Computed values

We ran GGA-PBEsol on Ti$_4$CdCu in Cmmm, orthorhombic (remark: doubtful: the cell and its end members may not have kept one structure) and found that its energy of mixing ΔE$_{mix}$ (reference states: Ti$_2$Cu and Ti$_2$Cd, both in space group I4/mmm) is 51.63 meV per atom. When Ti$_8$CdCu$_3$ in C2/m, monoclinic is calculated with PET-MAD-S 1.6 (machine-learned potential) (remark: doubtful: the cell and its end members may not have kept one structure), the energy of mixing ΔE$_{mix}$ (reference states: Ti$_2$Cu and Ti$_2$Cd, both in space group I4/mmm) is 42.21 meV per atom.